{"compound": "CH2CHCHCH2* → CH2CHCCH2* + H* on Rh(211) precovered with 5.6 O/nm²", "system": "1.07 nm² surface supercell", "method": "harmonic transition-state theory on RPBE//rev-vdW-DF2", "remark": "the layer rearranges into a higher form than its reference, and a lower one may exist; the search may have missed a lower arrangement of the layer", "log10 of the forward rate constant in s⁻¹ (200 °C)": -0.3, "log10 of the forward rate constant in s⁻¹ (300 °C)": 1.9, "log10 of the forward rate constant in s⁻¹ (400 °C)": 3.5, "log10 of the backward rate constant in s⁻¹ (300 °C, per site at unit coverages)": 9.3}
{"compound": "monoclinic HfO2", "space_group": "P21/c", "system": "N on O's site next to S on O's site, charge 0, spin 1/2, on the O site with 4 Hf at a mean 2.20 Å and the O site with 3 Hf at a mean 2.08 Å, about C1 symmetry, nucleus: O with 4 Hf at 2.14 to 2.25 Å, 2.61 Å from the atom with the most spin", "method": "HSE", "remark": "this charge is never the stable one", "net p spin on the atom (in its PAW sphere) [electrons]": 0.018}
{"compound": "a-In–Ga–Zn–O with cation ratio In:Ga:Zn = 1:2:1", "system": "In atom (bonded to 5 O; 3.29 Å from the defect) at an O vacancy holding two H (charge 0; as two H on metals; the missing O was bonded to 2 In, 1 Ga and 1 Zn; nearest metals Zn at 2.1 Å, In at 2.2 Å, Ga at 2.3 Å, In at 2.4 Å and In at 3.3 Å)", "method": "LAK on r2SCAN geometries", "remark": "such values missed their lab check, which had only other elements; a learned potential made the glass", "quadrupole coupling C_Q of ¹¹⁵In [MHz]": 82}
{"compound": "a-In–Ga–Zn–O with cation ratio In:Ga:Zn = 3:2:1", "system": "In atom (bonded to 5 O; 2.49 Å from the defect) at interstitial H (charge -1; as a hydroxyl; nearest metals Ga at 2.3 Å, In at 2.5 Å, Ga at 2.5 Å, In at 2.6 Å and In at 2.9 Å)", "method": "r²SCAN", "remark": "such values missed their lab check, which had only other elements; a learned potential made the glass; metals trap two of the electrons, and in HSE06 such forms are almost never as stable as charge +1; includes a lasting rearrangement of the glass", "quadrupole coupling C_Q of ¹¹⁵In [MHz]": 198, "field-gradient asymmetry η": 0.49}
{"compound": "aqueous-phase Si–N bond cleavage of Si(OSiH3)(NH2)2–NHSiH3 (silicon oxynitride cluster) by HF2⁻ in the presence of NH4⁺", "system": "microsolvated by 3 additional H2O, c(preassociated etchant) = 1 mol/L, associative path", "method": "r2SCAN-D4/SMD//B3LYP-D4", "remark": "this method missed its lab check; probably overstates the barrier, as another protonated group would leave first; another path, with a much lower barrier, may be taken instead; ωB97M-V's Si-N barriers are far below those from measured etch rates", "Gibbs energy barrier at 25 °C (largest rise from the reactants or any minimum reached first) [kJ/mol]": 53.1, "log10 of the Eyring rate per bond in s⁻¹ (25 °C, 1 mol/L of preassociated etchant)": 3.5}
{"compound": "α-Al2O3 (0001) (hydroxylated, bridging OH: 15.3 nm⁻²)", "system": "C atom (in C2H6AlO; bonded to 3 H and O) of the adsorbed product of the step O-AlMe2* + H2O2 → O-AlMe(OMe)* + H2O (earlier: AlMe3 monomer binds at O-H and loses Me as CH4), 0.73 nm⁻² coverage", "method": "PBEsol ΔSCF on r2SCAN+rVV10 geometries", "remark": "its lab check passed, but had no case like this; the product may have lower forms", "core-level C 1s binding energy (from the vacuum level of the adsorbate-free surface, calibrated to one measured line) [eV]": 290.43}
{"compound": "4H-SiC", "space_group": "P63mc", "system": "As on Si's site next to Cl on C's site, 4H polytype, charge -1, spin 1/2, on the hexagonal site of C and the hexagonal site of Si, about C1 symmetry, nucleus: Cl with 2 Si at 2.12 to 2.40 Å, part of the defect, 2.4 Å from the atom with the most spin", "method": "HSE", "quadrupole coupling eQVzz/h of ³⁵Cl [MHz]": -24.0, "field-gradient asymmetry η": 0.70, "net spin on the atom (in its Voronoi cell) [electrons]": 0.020, "net s spin on the atom (in its PAW sphere) [electrons]": 0.002, "net p spin on the atom (in its PAW sphere) [electrons]": 0.011, "net d spin on the atom (in its PAW sphere) [electrons]": 0.002}
{"compound": "amorphous SiO2 with one OH group to six Si (modelled as Si36O75H6)", "system": "reaction Si-O + CH3OH → Si-OCH3 + H-O of one molecule with one Si-O bond, at one 1.62 Å bond picked as typical, with the attacked Si bonded to 4 O, and the leaving O to 2 Si at an angle of 128° to the bond, before the molecule comes", "method": "r2SCAN+rVV10", "remark": "the glass is a bond-switching model", "Bader charge of the attacked Si [e]": 3.26, "Bader charge of the leaving O [e]": -1.63}
{"compound": "pristine MgO (100) facet", "system": "F atom (bonded to B) of intact adsorbed BF3, 0.71 nm⁻² coverage", "method": "PBEsol ΔSCF on r2SCAN+rVV10 geometries", "remark": "not checked against measurements", "core-level F 1s binding-energy shift (relative to F bonded to B in gaseous BF3) [eV]": -3.97}
{"compound": "IrO(hfac)(ads) → Ir(hfac)(ads) + O(ads) on Ir(100)", "system": "hfac: hexafluoroacetylacetonate", "method": "rev-vdW-DF2", "remark": "the barrier may be far too high, as the path may not begin at the reactant's lowest pose", "Ir-O distance in the transition state (breaking bond) [Å]": 2.27, "magnitude of the transition state's imaginary frequency (rigid slab) [cm-1]": 228, "net Bader charge on the adsorbate in the transition state [e]": -1.39, "zero-point correction to the forward barrier [eV]": -0.02}
{"compound": "bare GaAs(110)", "system": "etch step (*As)2(*AsF)GaF → the surface without it + GaF(g) (GaF leaving; once the site has reacted with 1 F2), 1.35 nm² cell", "method": "HSE06-D3(BJ)//r2SCAN+rVV10", "remark": "not checked against measurements; a spin crossing wasn't calculated; a structure isn't fully relaxed; it's only for a move to another site; its electronic state is in doubt; the saddle may be that of another motion", "activation barrier [eV]": 2.71, "reverse barrier (from the adsorbed products) [eV]": 1.09}
{"compound": "monoclinic ZrO2", "system": "Rh incorporated on the Zr sublattice, charge +1, spin 1, about C1 symmetry, nucleus: O with 1 Rh at 1.91 Å and 2 Zr at 2.13 to 2.14 Å, 1.91 Å from the atom with the most spin, mean of 2 alike", "method": "PBEsol on HSE06 geometries", "isotropic ¹⁷O hyperfine coupling a [MHz]": -3.83, "axial ¹⁷O hyperfine coupling b (A∥ = a + 2b) [MHz]": -8.82, "quadrupole coupling eQVzz/h of ¹⁷O [MHz]": -5.72, "net spin on the atom (in its Voronoi cell) [electrons]": 0.107}
{"compound": "Si-Si oxidation in the Si(SiH3)F2-SiH3 silicon cluster model by H2O2(aq)", "system": "with 6 extra water molecules treated explicitly, 1 mol L⁻¹ etchant, oxidation via a multistep mechanism", "method": "PBE0-D3(BJ)/SMD//B3LYP-D4", "remark": "this method missed its lab check", "Gibbs energy barrier at 25 °C (largest rise from the reactants or any minimum reached first) [kJ/mol]": 49.7, "log10 of the Eyring rate per bond in s⁻¹ (25 °C, 1 mol/L of etchant)": 4.1}
{"compound": "individual chlorine adatom on the surface of monolayer 1T-PtSe2", "method": "GGA-PBEsol", "remark": "not checked against measurements", "adsorption energy from the free atom (negative if bound) [eV]": -1.556}
{"compound": "InAl3As4", "space_group": "P-43m", "system": "Ru incorporated on the In sublattice, ordered alloy", "method": "HSE", "distance from the Ru atom to its nearest neighbour, As (charge -2) [Å]": 2.46, "displacement of the Ru atom from the lattice site (charge -2) [Å]": 0.00}
{"compound": "a-In–Ga–Zn–O with cation ratio In:Ga:Zn = 4:1:1", "system": "O atom (bonded to 2 In and 1 Zn at 2.01 to 2.06 Å), pristine, quenched model 6", "method": "r2SCAN with semicore states", "remark": "such values missed their lab check; a learned potential made the glass; the sign means little, as η is near 1", "quadrupole coupling C_Q of ¹⁷O [MHz]": -5.67}